DFT results

We ran LAK with a full core hole on r2SCAN geometries on an O atom (neighbours Ga at 1.82 Å (which has 4 O), Zn at 1.99 Å (4 O), In at 2.10 Å (5 O)) in a-InGaZnO4 (low density, 5.53 g/cc) (pristine structure from quench run 2, 1 eV line broadening, absolute energy scale set by the measured peak of ZnO) (remark: not checked against measurements; a learned potential made the glass) and found that its peak cross-section of the O K-edge absorption (1st of 4 peaks) is 1.02 Mb, its peak cross-section of the O K-edge absorption (2nd of 4 peaks) is 0.80 Mb, its peak cross-section of the O K-edge absorption (3rd of 4 peaks) is 0.70 Mb and its peak cross-section of the O K-edge absorption (4th of 4 peaks) is 0.48 Mb.
We ran LAK with a full core hole on r2SCAN geometries on an O atom (of a hydroxyl; neighbours Zn at 1.96 Å (which has 5 O), Zn at 2.05 Å (4 O), In at 2.25 Å (5 O); H at 0.976 Å; 0.98 Å from the defect) at interstitial H (charge +1; as a hydroxyl; nearest metals Zn at 2.3 Å, Zn at 2.5 Å, In at 2.7 Å, Zn at 2.7 Å and In at 2.9 Å) in a-In-Zn-O (cation ratio In:Zn = 1:1) (1 eV line broadening, absolute energy scale set by the measured peak of ZnO) (remark: not checked against measurements; a learned potential made the glass; includes a lasting rearrangement of the glass) and found that its peak cross-section of the O K-edge absorption (1st of 2 peaks) is 1.36 Mb and its peak cross-section of the O K-edge absorption (2nd of 2 peaks) is 0.45 Mb.
We ran r2SCAN with a full core hole on an O atom (neighbours Ga at 1.82 Å (which has 4 O), In at 2.18 Å (6 O), In at 2.21 Å (6 O); 2.76 Å from the defect) at an O vacancy (charge 0; the missing O was bonded to 2 In and 1 Zn; nearest metals In at 1.4 Å, In at 2.1 Å, Zn at 2.2 Å, In at 3.2 Å and Zn at 3.3 Å) in a-InGaZnO (In:Ga:Zn = 5:1:3) (1 eV line broadening, absolute energy scale set by the measured peak of ZnO) (remark: not checked against measurements; a learned potential made the glass) and found that its peak cross-section of the O K-edge absorption (1st of 2 peaks) is 1.47 Mb and its peak cross-section of the O K-edge absorption (2nd of 2 peaks) is 0.65 Mb.
We ran r2SCAN with half a core hole on an O atom (neighbours Zn at 1.98 Å (which has 5 O), Zn at 1.99 Å (5 O), Zn at 2.00 Å (5 O), In at 2.12 Å (5 O)) in a-InGaZnO (In:Ga:Zn = 5:1:6) (pristine structure from quench run 4, 1 eV line broadening, absolute energy scale set by the measured peak of ZnO) (remark: not checked against measurements; a learned potential made the glass) and found that its peak cross-section of the O K-edge absorption (1st of 5 peaks) is 1.43 Mb, its peak cross-section of the O K-edge absorption (2nd of 5 peaks) is 0.52 Mb, its peak cross-section of the O K-edge absorption (3rd of 5 peaks) is 0.53 Mb, its peak cross-section of the O K-edge absorption (4th of 5 peaks) is 0.56 Mb and its peak cross-section of the O K-edge absorption (5th of 5 peaks) is 0.57 Mb.
When an O atom (neighbours Ga at 1.86 Å (which has 4 O), In at 2.08 Å (5 O), In at 2.09 Å (5 O)) in a-InGaZnO (In:Ga:Zn = 1:1:2) (pristine structure from quench run 3, 1 eV line broadening, absolute energy scale set by the measured peak of ZnO) is calculated with LAK with a full core hole on r2SCAN geometries (remark: not checked against measurements; a learned potential made the glass), the peak cross-section of the O K-edge absorption (the only peak) is 1.21 Mb.
We ran r2SCAN with half a core hole on an O atom (neighbours In at 2.06 Å (which has 5 O), In at 2.07 Å (6 O), In at 2.13 Å (6 O)) in a-InGaZnO (In:Ga:Zn = 4:1:1) (pristine structure from quench run 1, 1 eV line broadening, absolute energy scale set by the measured peak of ZnO) (remark: not checked against measurements; a learned potential made the glass) and found that its peak cross-section of the O K-edge absorption (1st of 3 peaks) is 1.05 Mb, its peak cross-section of the O K-edge absorption (2nd of 3 peaks) is 0.76 Mb and its peak cross-section of the O K-edge absorption (3rd of 3 peaks) is 0.77 Mb.
When an O atom (neighbours Ga at 1.88 Å (which has 4 O), In at 2.08 Å (4 O), In at 2.15 Å (6 O), In at 2.40 Å (6 O)) in amorphous In-Ga-Zn oxide (In:Ga:Zn = 2:2:1) (defect-free, quenched sample 3, 1 eV broadening, energy scale calibrated to ZnO's measured peak) is calculated with LAK with a full core hole on r2SCAN geometries (remark: not checked against measurements; a learned potential made the glass), the peak cross-section of the O K-edge absorption (1st of 3 peaks) is 0.88 Mb, the peak cross-section of the O K-edge absorption (2nd of 3 peaks) is 1.13 Mb and the peak cross-section of the O K-edge absorption (3rd of 3 peaks) is 0.53 Mb.
We ran LAK with a full core hole on r2SCAN geometries on an O atom (neighbours Ga at 1.87 Å (which has 4 O), Ga at 1.92 Å (3 O), In at 2.09 Å (5 O); 2.3 Å from the defect) at an O vacancy (charge 0; the missing O was bonded to 1 In, 1 Ga and 1 Zn; nearest metals Ga at 1.4 Å, Zn at 1.6 Å, In at 2.4 Å, Ga at 3.1 Å and In at 3.4 Å) in a-InGaZnO (In:Ga:Zn = 1:3:2) (1 eV line broadening, absolute energy scale set by the measured peak of ZnO) (remark: not checked against measurements; a learned potential made the glass) and found that its peak cross-section of the O K-edge absorption (1st of 3 peaks) is 1.03 Mb, its peak cross-section of the O K-edge absorption (2nd of 3 peaks) is 0.70 Mb and its peak cross-section of the O K-edge absorption (3rd of 3 peaks) is 0.41 Mb.
We ran r2SCAN with half a core hole on the mean spectrum of 32 random O atoms in a-InGaZnO (In:Ga:Zn = 4:2:3) (no defects present, broadening width 1 eV, energy scale anchored to the peak measured in ZnO) (remark: not checked against measurements; a learned potential made the glass) and found that its peak cross-section of the O K-edge absorption (the only peak) is 0.89 Mb.
When an O atom (neighbours Zn at 2.02 Å (which has 4 O), Zn at 2.03 Å (4 O), In at 2.19 Å (6 O), In at 2.19 Å (6 O)) in a-InGaZnO (In:Ga:Zn = 2:1:2) (pristine structure from quench run 2, 1 eV line broadening, absolute energy scale set by the measured peak of ZnO) is calculated with r2SCAN with half a core hole (remark: not checked against measurements; a learned potential made the glass), the peak cross-section of the O K-edge absorption (1st of 2 peaks) is 1.25 Mb and the peak cross-section of the O K-edge absorption (2nd of 2 peaks) is 1.02 Mb.
We ran r2SCAN with half a core hole on an O atom (neighbours Ga at 1.79 Å (which has 4 O), Zn at 1.94 Å (4 O), Zn at 2.05 Å (4 O)) in a-InGaZnO (In:Ga:Zn = 3:1:2) (pristine structure from quench run 4, 1 eV line broadening, absolute energy scale set by the measured peak of ZnO) (remark: not checked against measurements; a learned potential made the glass) and found that its peak cross-section of the O K-edge absorption (1st of 2 peaks) is 0.99 Mb and its peak cross-section of the O K-edge absorption (2nd of 2 peaks) is 0.43 Mb.
We ran r2SCAN with half a core hole on an O atom (neighbours Zn at 1.97 Å (which has 4 O), In at 2.14 Å (6 O), In at 2.31 Å (6 O), In at 2.51 Å (6 O)) in a-InGaZnO (In:Ga:Zn = 3:1:1) (pristine structure from quench run 1, 1 eV line broadening, absolute energy scale set by the measured peak of ZnO) (remark: not checked against measurements; a learned potential made the glass) and found that its peak cross-section of the O K-edge absorption (1st of 3 peaks) is 1.09 Mb, its peak cross-section of the O K-edge absorption (2nd of 3 peaks) is 0.89 Mb and its peak cross-section of the O K-edge absorption (3rd of 3 peaks) is 0.49 Mb.
When an O atom (neighbours In at 2.11 Å (which has 5 O), In at 2.26 Å (5 O), In at 2.26 Å (5 O), In at 2.62 Å (6 O); 2.75 Å from the defect) at an O vacancy (charge 0; the missing O was bonded to 3 In; nearest metals In at 1.5 Å, In at 2.0 Å, In at 2.3 Å, In at 3.4 Å and In at 3.6 Å) in non-crystalline In2O3 (1 eV line broadening, absolute energy scale set by the measured peak of ZnO) is calculated with r2SCAN with half a core hole (remark: not checked against measurements; a learned potential made the glass; it may ionize in a larger cell), the peak cross-section of the O K-edge absorption (1st of 4 peaks) is 1.01 Mb, the peak cross-section of the O K-edge absorption (2nd of 4 peaks) is 1.07 Mb, the peak cross-section of the O K-edge absorption (3rd of 4 peaks) is 0.97 Mb and the peak cross-section of the O K-edge absorption (4th of 4 peaks) is 0.37 Mb.
When an O atom (of a hydroxyl; neighbours In at 2.13 Å (which has 6 O), In at 2.13 Å (5 O); H at 0.982 Å; 0.98 Å from the defect) at interstitial H (charge +1; as a hydroxyl; nearest metals Ga at 2.4 Å, In at 2.7 Å, In at 2.8 Å, Ga at 3.1 Å and Ga at 3.3 Å) in amorphous In-Ga oxide (In:Ga = 1:1) (1 eV broadening, energy scale calibrated to ZnO's measured peak) is calculated with r2SCAN with a full core hole (remark: not checked against measurements; a learned potential made the glass), the peak cross-section of the O K-edge absorption (1st of 2 peaks) is 0.99 Mb and the peak cross-section of the O K-edge absorption (2nd of 2 peaks) is 1.18 Mb.
We ran r2SCAN with a full core hole on the mean spectrum of 8 random O atoms in non-crystalline Ga2O3 (pristine structure from quench run 1, 1 eV line broadening, absolute energy scale set by the measured peak of ZnO) (remark: not checked against measurements; a learned potential made the glass) and found that its peak cross-section of the O K-edge absorption (1st of 2 peaks) is 1.04 Mb and its peak cross-section of the O K-edge absorption (2nd of 2 peaks) is 0.93 Mb.
When an O atom (of a hydroxyl; neighbours Ga at 1.86 Å (which has 4 O), Zn at 1.91 Å (4 O); H at 1.005 Å; 1.0 Å from the defect) at interstitial H (charge +1; as a hydroxyl; nearest metals Zn at 2.4 Å, Ga at 2.5 Å, Zn at 2.6 Å, Zn at 2.8 Å and Zn at 2.9 Å) in a-InGaZnO (In:Ga:Zn = 1:3:6) (1 eV line broadening, absolute energy scale set by the measured peak of ZnO) is calculated with LAK with a full core hole on r2SCAN geometries (remark: not checked against measurements; a learned potential made the glass), the peak cross-section of the O K-edge absorption (1st of 3 peaks) is 0.88 Mb, the peak cross-section of the O K-edge absorption (2nd of 3 peaks) is 1.55 Mb and the peak cross-section of the O K-edge absorption (3rd of 3 peaks) is 0.45 Mb.